First-principles data

Compound  Space group  System  Functional  Remark  ¹¹⁵In HFC tensor principal value closest to zero [MHz]  Principal ¹¹⁵In hyperfine coupling constant of intermediate magnitude [MHz]  Largest-magnitude principal value of the ¹¹⁵In hyperfine tensor [MHz]
bixbyite In2O3  Ia-3  N on O's site next to Si on In's site, charge +3, spin 1/2, on the In site with 6 O at a mean 2.19 Å, about C1 symmetry, nucleus: In with 5 O at 2.09 to 2.31 Å, 3.56 Å from the atom with the most spin  HSE06 hybrid DFT  the isotropic part lacks core polarization  -16.3  -16.4  -16.8